Calculated properties

| crystal | case | theory | remark | result |
|---|---|---|---|---|
| clean Cu(111) | reaction AlMe2(OiPr) → AlMe(OiPr)* + Me* (AlMe2(OiPr) = isopropoxodimethylaluminium), supercell area of 0.88 nm² | optB88-vdW//r²SCAN+rVV10 | not checked against measurements | reaction energy (from the separated reactants to the adsorbed products) -0.99 eV |
| amorphous In-Ga-Zn-O (In:Ga:Zn = 1:1:4) | O atom (neighbours Zn at 1.94 Å (which has 4 O), Zn at 1.95 Å (4 O), Zn at 2.01 Å (4 O), Zn at 2.02 Å (3 O); 2.6 Å from the defect) at an O vacancy (charge 0; the missing O was bonded to 1 In and 3 Zn; nearest metals Zn at 1.5 Å, Zn at 1.7 Å, In at 1.9 Å, Zn at 2.5 Å and Zn at 3.6 Å), 1 eV broadening, energies calibrated against the measured ZnO peak | r²SCAN with a full core hole | not checked against measurements; a learned potential made the glass | peak cross-section of the O K-edge absorption (the only peak) 1.12 Mb |